{"compound": "hcp silver", "space_group": "P63/mmc", "system": "under +2.25% shear between [11-20] and [0001]", "method": "SCC-DFTB (tight binding)", "lowest optical phonon frequency at Γ (imaginary shown as negative) [cm⁻¹]": 39.13}
{"compound": "FeHgNNi2", "space_group": "P4/mmm", "method": "SevenNet-l3i5 (machine-learned potential)", "lowest optical phonon frequency at Γ (imaginary shown as negative) [cm⁻¹]": 79.53}
{"compound": "Y2Ir2Cu", "space_group": "Immm", "system": "-1.5% uniaxial strain along [010]", "method": "DFT (PBEsol)", "lowest optical phonon frequency at Γ (imaginary shown as negative) [cm⁻¹]": 90.49}
{"compound": "B20 AlPd", "system": "under biaxial strain of +2% in the (001) plane, other dimensions fixed", "method": "MEAM (force field)", "lowest optical phonon frequency at Γ (imaginary shown as negative) [cm⁻¹]": 82.90}